First-principles data

| Compound | Symmetry | Case | Method | Result |
|---|---|---|---|---|
| In5Ga3Se5S3 | Cm | indium-site cadmium (site 3 of 5), x_Cd = 10% | HSEsol | calculated energy separation between the highest filled and lowest empty states 0.000 eV |
| Ge2Si3 | Imma | neutral missing germanium atom (next to 2 Ge and 2 Si), 50-atom simulation cell | BLYP | calculated energy separation between the highest filled and lowest empty states 0.000 eV |
| Mg2SiO4 | P-3m1 | Sb substituting for Si, 1 in 6 | DD-r2SCANH | calculated energy separation between the highest filled and lowest empty states 3.496 eV; total spin moment ms of the cell 1 μB; maximum site-projected spin moment 0.285 μB |
| BaSr2S3 | P-3m1 | neutral Ba vacancy, 24-atom cell | DD-r2SCANH | calculated energy separation between the highest filled and lowest empty states 0.000 eV; maximum site-projected spin moment 0.185 μB |